1. InGaZnO4 (amorphous, low density, 4.75 g/cm³), O atom (neighbours Zn at 1.94 Å (which has 3 O), Zn at 2.06 Å (3 O), In at 2.20 Å (5 O), In at 2.21 Å (5 O); 2.78 Å from the defect) at an O vacancy (charge +2; the missing O was bonded to 1 In and 3 Zn; nearest metals In at 2.0 Å, Zn at 2.0 Å, Zn at 2.3 Å, Zn at 3.1 Å and Zn at 3.2 Å), spectrum broadened by 1 eV, photon energies calibrated using the experimental ZnO peak: LAK with a full core hole on r2SCAN geometries (remark: not checked against measurements; a learned potential made the glass) peak cross-section of the O K-edge absorption (1st of 3 peaks) 1.05 Mb, peak cross-section of the O K-edge absorption (2nd of 3 peaks) 0.87 Mb, peak cross-section of the O K-edge absorption (3rd of 3 peaks) 0.40 Mb